Simulation summary

crystal  space group  case  functional  remark  result
Mn substituting for Al at the coincidence interface of Al-terminated θ-CuAl2(001) with Ta-terminated WC-type TaN(0001)  -  one solute atom per 1.08 nm², matched at 3:15 surface cells, rotated by 15°, TaN strained by 0.1% and -3.7%  RPBE  the same calculation in r2SCAN missed its lab check; an idealized interface, with no sites tried inside the TaN; the fracture surfaces are metastable; the conductor would break within itself first  Rice-Wang ΔW_sep per solute, solute retained on the cleaved TaN surface (< 0 embrittling) 0.33 eV
RhCl(CO)$_2$* dissociation into RhCl(CO)* and CO* on Si-precovered Rh(211) (3.7 Si/nm²)  -  1.07 nm² cell  harmonic transition-state theory on r2SCAN+rVV10//rev-vdW-DF2  the same calculation in rev-vdW-DF2 missed its lab check on clean surfaces' barriers; the slab's lower magnetic state isn't used; may be too fast, as any rise to the separated fragments isn't counted  log10 of the reactive sticking coefficient at 300 °C 0.0
H-covered Ge(110)  -  reaction GeH3SiH3(g) + H* → SiH3* + GeH4(g) (exchange with a surface group; the two bonds swap partners) at a surface Ge atom, surface cell area 1.36 nm²  r2SCAN+rVV10  -  Si-Ge internuclear distance across the new bond in the optimized product structure 2.39 Å
elementary step cyclo[CH(SiCl)CHCHCHCH]_ads → Cp_ads + SiCl_ads at the silicon/titanium-terminated Ti₅Si₃(0001) surface  -  -  optB88-vdW//rev-vdW-DF2  the same calculation in rev-vdW-DF2 missed its lab check; the program warned about an electronic state; only an estimate, as no saddle converged; the top lies below the separated reactants or products  intrinsic activation energy of the surface step, from the adsorbed reactant -0.05 eV
Si–Si bond scission by HF₂⁻ in water for the silicon model cluster SiH(SiH₃)₂–SiH₃  -  associative pathway, 4 additional explicit waters, etchant concentration 1 mol/L  PBE0-D3(BJ)/SMD//B3LYP-D4  this method missed its lab check  Gibbs free energy of the reactant complex relative to the separated reactants at 25 °C 25.0 kJ/mol; Gibbs free energy of the first transition state (Si-F bond formation and 2 H transfers) relative to the separated reactants at 25 °C 71.7 kJ/mol; Gibbs free energy of the intermediate (adduct) relative to the separated reactants at 25 °C 64.3 kJ/mol; Gibbs free energy of TS2 (Si–Si cleavage with 2 H transfers) relative to the separated reactants at 25 °C 129.0 kJ/mol; G(product complex) − G(separated reactants) at 25 °C -17.0 kJ/mol
Ga(NH₂)₂(NH₃)-NHGa(NH₂)₂(NH₃) + H₂O₂(aq) Ga-N bond-cleavage step without O-O scission, on a cluster model of GaN  -  3 additional explicit water molecules, 1 M etchant, pathway in which the metal first binds the incoming group  LC-ωPBE-D3(BJ)/SMD//B3LYP-D4  this method missed its lab check; includes the metal's uptake of water; the metal may hold too few waters; forms with a further bridge, which can be much lower, were left out  Gibbs free energy of the reactant complex relative to the separated reactants at 25 °C -124.2 kJ/mol; ΔG_TS1 relative to the sum of the isolated reactants (Ga–O bond making, T = 25 °C) -90.1 kJ/mol; Gibbs energy with respect to the infinitely separated reactants of the intermediate with the bond intact and a new group other than water coordinated to the metal at 25 °C -121.3 kJ/mol; G_rel(TS2) at 25 °C (Ga–N bond rupture, isolated reactants = 0) -81.6 kJ/mol; G(product complex) − G(separated reactants) at 25 °C -124.3 kJ/mol
amorphous multicomponent oxide with In, Ga and Zn cations in a mole ratio of 4:1:1  -  O atom (bonded to 2 In and 1 Zn at 1.97 to 2.13 Å), sample 7, generated by quenching, no defect introduced  LAK on r2SCAN geometries  such values missed their lab check; a learned potential made the glass  nuclear quadrupole coupling constant C_Q of ¹⁷O 4.93 MHz
C  Fd-3m  Be on C's site next to interstitial H, charge 0, spin 1/2, about Cs symmetry, nucleus: C with 1 H at 1.10 Å, 3 C at 1.52 to 1.54 Å and 1 Be at 1.87 Å, 2.75 Å from the atom with the most spin  r2SCAN on HSE06 geometries  probably depends on the cell's size; in a test radical the isotropic part was over 25% off the all-electron value  ¹³C isotropic hyperfine parameter a_iso 6.05 MHz; ¹³C anisotropic hyperfine parameter b (A∥ = a + 2b) 5.08 MHz